HSE06-D3(BJ)//r2SCAN+rVV10 with a ωB97M-V cluster correction gives the reaction Si-O-H* + SiCl4 → Si-O-SiCl3* + HCl (next cycle's ligand exchange; following O-H* + SiCl4 → O-SiCl3* + HCl and then O-SiCl3* + H2O → O-SiCl2(OH)* + HCl and then O-SiCl2(OH)* + H2O → O-SiCl(OH)2* + HCl and then O-SiCl(OH)2* + H2O → O-Si(OH)3* + HCl; the grafted Si is bonded to one O of the surface) on α-cristobalite SiO2(101) slab with 4.9 single Si–OH groups per square nanometer of surface (cell area 1.63 nm²) (remark: not checked against measurements) a ΔE_ads of the pre-reaction complex (negative when bound) of -0.51 eV, an overall reaction energy ΔE (isolated reactants → isolated products) of -0.28 eV, an energy change on going from infinitely separated reactants to surface-bound products, before any desorb of -0.63 eV and an energy of desorption of the volatile reaction product of 0.35 eV.